First-principles data

| compound | symmetry | case | method | remark | result |
|---|---|---|---|---|---|
| CoPdPt₆Si₂Ge₂ | P1, No. 1 | superlattice, 2/2 stacking | hybrid DFT (HSE06) | - | calculated band gap 0.00 eV |
| CaLaTe₂ | P4/mmm, No. 123 | - | WC | - | calculated band gap 0.00 eV |
| ScAgCuGa | F4̄3m, No. 216 | - | DFT (r2SCAN) | - | volume 16.1 A^3/atom |
| IrPtAl₂ | P3̄m1, No. 164 | superlattice, 3/3 stacking | DFT (r2SCAN) | - | formation energy from the elements -1.01 eV per atom |
| Zn2HfSnO6 | R3 | 2 + 2 superlattice | DFT-PBEsol | - | volume 11.4 A^3/atom |
| SbRh₃ | Pm3̄m, No. 221 | - | DFT-PBEsol | doubtful: the average over energy may be far from the value at the Fermi level itself, and can even change the other way | average DOS within approximately ±0.4 eV of the Fermi level 0.763 states/eV per atom |
| InGaAl₂N₃P | R3m, No. 160 | superlattice, 2/2 stacking | DFT-PBEsol | - | average DOS within approximately ±0.4 eV of the Fermi level 0.114 states/eV per atom |
| Ba4ZnCd | P4/mmm | 1 + 1 superlattice | PET-OMAD-S (machine-learned potential) | - | K0 14 GPa |
| Hf₄Au₂AlIn | P4/mmm, No. 123 | superlattice, 1/1 stacking | PET-OMat-S (machine-learned potential) | - | K0 114 GPa |
| Ta₃Ru | Cmcm, No. 63 | - | hybrid DFT (HSE06) | - | formation energy from the elements -0.34 eV per atom |
| ordered RhAl₀.₅Ga₀.₅ | R3̄m, No. 166 | superlattice, 4/4 stacking | DFT-PBEsol | - | calculated band gap 0.00 eV |
| NiSiGe | P4/mmm, No. 123 | superlattice, 2/2 stacking | DFT-PBEsol | - | K0 139 GPa |
| Ti₃Ge | Cmcm, No. 63 | - | DFT (r2SCAN) | - | reflectivity at 589 nm 54.08 %; refractive index n (λ = 589 nm) 3.207; extinction coefficient at 589 nm 3.200; refractive index n (λ = 193 nm) 1.847; extinction coefficient at 193 nm 2.550 |
| Ba₂Ir₃Pt | R3̄m, No. 166 | - | DFT-PBEsol | - | formation energy from the elements -0.25 eV per atom |
| MoIr2Ga | P4/mmm | - | RPA@r2SCAN | - | formation energy from the elements -0.41 eV per atom |
| TiVB2 | Pmc21 | 2 + 2 superlattice | PET-MAD-S 1.6 (machine-learned potential) | - | Debye temperature (elastic) 904.2 K |
| Pd₂B | I4/mcm, No. 140 | - | rev-vdW-DF2 | doubtful: it includes the strain energy of another functional's geometry | formation energy from the elements -0.09 eV per atom |
| RbHTe | P2₁/m, No. 11 | - | SevenNet-0 (machine-learned potential) | - | formation energy from the elements -0.51 eV per atom |
| InGaSSe2 | - | sheet | sX-LDA | doubtful | ionization potential (IP) 5.29 eV |
| Zr₄CoRh | P4/mmm, No. 123 | superlattice, 1/1 stacking | DFT (r2SCAN) | - | average DOS within approximately ±0.4 eV of the Fermi level 0.834 states/eV per atom; spin polarization near EF -0.82 %; largest local spin magnetic moment μ_spin 1.528 μB |
| Ti₂Co₃Ir₃ | R3̄m, No. 166 | superlattice, 1/1 stacking | hybrid DFT (HSE06) | - | calculated band gap 0.00 eV |
| BaCa₂Zn₂CdIn | R3̄m, No. 166 | superlattice, 2/2 stacking | PET-MAD-S 1.6 (machine-learned potential) | - | formation energy from the elements -0.33 eV per atom |
| V₂Ru₄ZnSi | P4/nmm, No. 129 | superlattice, 2/2 stacking | TM | - | average DOS within approximately ±0.4 eV of the Fermi level 0.290 states/eV per atom |
| Ge₄SeSTe₂ | Pm, No. 6 | superlattice, 1/1 stacking | rev-vdW-DF2 | doubtful: the gap is so narrow that the bands may be inverted | hole effective mass mh* harmonically averaged over directions 0.347 m₀ |